DFT results

At the r2SCAN meta-GGA level, MoSi2-type Au2Al in I4/mmm, tetragonal ([110] axis strained uniaxially by +1.6%) shows an average volume per atom of 16.5 Å³/atom.

At the DFT (PBEsol) level, CdZn4Se4Te in R3m (at 1.5 GPa) shows a wavenumber of the lowest-lying optical phonon at the Brillouin zone centre (negative if imaginary) of 22.34 cm-1.

At the r2SCAN meta-GGA level, LaPtSb in I4_1md, tetragonal shows a unit cell dimension a of 4.400 Å, a unit-cell edge length c of 16.07 Å, a mass per unit volume of 9.731 g/cm³ and an average nearest-neighbor distance of 2.853 Å.

According to DFT-LDA, SrPd2SiAs in I4mm, tetragonal (at the lattice parameters of SrPd2SiP) has an average DOS within approximately ±0.2 eV of the Fermi level of 0.435 states/eV per atom.

According to HSE06 hybrid DFT, Ru5Ni in P-6m2, hexagonal ([1-100] axis strained uniaxially by +1.2%) has an average DOS within approximately ±0.2 eV of the Fermi level of 0.675 states/eV per atom, an E_strained − E_unstrained of 2.681 meV/atom and a uniaxial stress σ (positive in tension) of 5.640 GPa.

At the RS-DDH level, Pb3CdSnS5 in R3m, rhombohedral ([0001] axis strained uniaxially by +0.5%) shows a computed E_gap of 0.65 eV.

According to DFT-LDA, Pb3In2O5Se in P4/mmm has a wavenumber of the lowest-lying optical phonon at the Brillouin zone centre (negative if imaginary) of -170.2 cm-1.

At the SevenNet-l3i5 (machine-learned potential) level, KNa2AuSe2 in Pnnm, orthorhombic shows a compression modulus of 18 GPa.

At the OFR2 level, MnFe3 in Pm-3m shows an average DOS within approximately ±0.2 eV of the Fermi level of 0.843 states/eV per atom, a mean Fermi speed of 3.036 10⁵ m/s, a spin polarisation near the Fermi level of -39.67 % and a largest local magnetic moment (spin contribution) of 3.362 Bohr magnetons.

At the r2SCAN+rVV10 level, TiV2Co6Sn3 in Immm (at 4 GPa) shows a total magnetic moment per atom of 0.67 Bohr magnetons per atom.

At the HSE06 hybrid DFT level, ordered Mg0.5Zn0.5S in R3m, rhombohedral (biaxial ε_∥ = -1.5%, (0001) plane) shows a computed E_gap of 3.72 eV.

According to r2SCAN+D3(BJ), BeCa3O4 in I-42m, tetragonal has a static dielectric constant of 13.6.

According to r2SCAN meta-GGA, ordered LiCl0.5I0.5 in I-42d, tetragonal (biaxial ε_∥ = +3%, (001) plane) has a strain component in the direction normal to (001) of -4.175 %.

At the DFT (PBEsol) level, ordered Ga0.4Al0.6N in Imm2, orthorhombic shows a CBM effective mass of 0.25 mₑ.

According to HSE06 hybrid DFT, MnNi5 in Cmmm (+3.38% shear strain between [100] and [010]) has an average DOS within approximately ±0.2 eV of the Fermi level of 0.291 states/eV per atom, a spin polarisation near the Fermi level of -24.99 %, a largest local magnetic moment (spin contribution) of 3.994 Bohr magnetons, an E_strained − E_unstrained of 4.113 meV/atom and a τ of 3.551 GPa.

According to HSE06 hybrid DFT, HfSe in P6_3/mmc, hexagonal has an average DOS within approximately ±0.4 eV of the Fermi level of 0.238 states/eV per atom.